First-principles data

| formula | symmetry | functional | incompressibility [GPa] |
|---|---|---|---|
| Sr6YMn(BO3)6 | P-1 | r2SCAN+U | 87 |
| Cu6Fe2SnS8 | P-4m2 | r²SCAN | 77 |
| LaSn2 | Cmmm | r²SCAN | 51 |
| Li2CdGeO4 | Pmn21 | r2SCAN+rVV10 | 86 |
| copper niobium oxide Cu2Nb4O11 | Cc | r²SCAN | 165 |
| potassium barium niobium oxide K3BaNb4O12 | Im-3m | r²SCAN | 193 |
| sodium platinum germanide NaPt4Ge2 | P42/mnm | r²SCAN | 161 |
| HgCdPCl | Pna21 | r2SCAN+rVV10 | 14 |
| strontium palladium phosphide Sr3Pd2P3 | Cmcm | r²SCAN | 68 |
| Y-Ag-Ga compound Y3Ag2Ga9 | Immm | r²SCAN | 83 |
| Sc4SbTe4 | C2/m | r²SCAN | 48 |
| scandium beryllium silicide Sc2BeSi3 | P6/mmm | r²SCAN | 107 |